(0001)-oriented wurtzite-phase ZnO, surface-hydroxylated to 5.6 bridging OH groups/nm², surface Zn atom (bonded to 3 O, and to P of the adsorbate; 1.4 Å below the adsorbate-free surface's top heavy atom) beside intact adsorbed PH3, coverage 0.92 × 10¹⁴ cm⁻² by HSE06 ΔSCF on r2SCAN+rVV10 geometries (remark: its lab check passed, but had no case like this; the slab has an unscreened polarization field; the slab's own field lowers the top's lines by roughly 0.2 eV against the substrate's; a bond of the surface opens) -> Zn 2p3/2 relative binding energy (substrate line set to zero) 0.50 eV